Calculations on GaBAsN (Cm) with MACE-MPA-0 (machine-learned potential) yield a polycrystalline shear modulus in the Voigt-Reuss-Hill approximation of 38.85 GPa, a polycrystalline Young's modulus (Hill) of 102.4 GPa, a maximum phonon frequency at Γ (simulation cell) of 638.1 1/cm, an energy relative to the composition-weighted average of GaBN2 and GaBAs2 in their P3m1 forms of 73.92 meV/atom, a VRH Poisson's ratio of 0.317 and a longitudinal acoustic velocity (polycrystalline average) of 5.256 km/s.
Calculations on the (100) surface of MgFeF4 (Cmmm) (10.0 Å film) with GGA-PBEsol yield an electron work function of 5.21 eV.